Calculated properties

r2SCAN predicts that the B-N pair (B_N–N_B) in h-BN (P6_3/mmc) (experimental lattice constants, q = 0) (remark: the vacancy's electrons may be shared out unevenly) has a Bader partial charge q on one boron atom lying 3.3 Å from the defect center of 2.23 e, a Bader partial charge q on one boron atom lying 3.4 Å from the defect center of 2.22 e and a Bader partial charge q on one boron atom lying 3.5 Å from the defect center of 2.22 e. rev-vdW-DF2 gives the band of the Si-O stretch of OH bonded to Hf and Si (one mode per cell) at the reacting site before the step O-HfCl3* + H2S → O-HfCl2(SH)* + HCl (earlier: HfCl4 binds at O-H and loses Cl as HCl) on α-cristobalite SiO2(101) with 4.9 single silanols per nm² (1.6 nm² cell) (remark: not checked against measurements; less sure, as it couples to atoms that were held) an infrared intensity I⊥ (per cell, field perpendicular to the surface plane) of 47 km/mol. r2SCAN-D4//ωB97X-D3(BJ) predicts that the pre-reactive complex for the silylation reaction YCl3 + SiH2Cl2 → Y(SiHCl2)Cl2 + HCl in the gas phase (spin-zero state) (remark: not checked against measurements) has a relative enthalpy ΔH at 298 K (isolated reactants taken as zero) of -60.1 kJ mol⁻¹. PBEsol on HSE06 geometries predicts that the Ca-vacancy pair (Ca_Al–V_N) in wurtzite AlN (charge +1, spin 1/2, about Cs symmetry, nucleus: Al with 3 N at 1.82 to 1.84 Å, 3.75 Å from the atom with the most spin) has a ²⁷Al nuclear quadrupole coupling constant (NQCC) of 24.4 MHz and a N↑ − N↓ in the atom's Voronoi cell of 0.063 electrons. HSE06 on r2SCAN+rVV10 geometries gives polar orthorhombic Hf0.5Zr0.5O2 (space group Pca2_1) with 3.12% of the cations replaced by Y and 1.56% of the anions replaced by F (no applied stress, one quasirandom Zr16Hf15YO63F supercell, single-domain homogeneous reversal by way of the T phase (P4_2/nmc)) a computed electronic band gap (at the transition state) of 5.97 eV. r2SCAN on r2SCAN+rVV10 geometries predicts that a Cl atom (bonded to In of the surface) of the adsorbed product of the step MoO2Cl2 → MoO2Cl* + Cl* on clean InAs(110) (adsorbate coverage of 0.64 per nm²) (remark: the product may have lower forms) has a ground-state Bader charge of Cl of -0.63 e, a Bader charge of Cl with the core hole (hole charge included) of 0.05 e and a Bader electrons gained by the adsorbate upon core-hole creation (overestimates the charge transfer) of 0.24. HSE06 on r2SCAN geometries predicts that a Ga atom (bonded to 4 O at 1.80 to 1.85 Å) in In-Ga-Zn oxide (amorphous, 5:1:6 metal atomic ratio) (quenched sample no. 7, free of defects) (remark: such values missed their lab check; a learned potential made the glass) has a C_Q(⁷¹Ga) of -9.3 MHz. harmonic transition-state theory on RPBE//rev-vdW-DF2 gives H–I bond scission in adsorbed HI to give adatoms on fluorine-precovered Ru(0001) (11.8 F atoms/nm²) (in-plane cell area 1.02 nm²) (remark: any barrier to entering the layer is left out) a log10(sr) at 300 °C, with sr the reactive sticking coefficient without blocking by the layer of -11.5.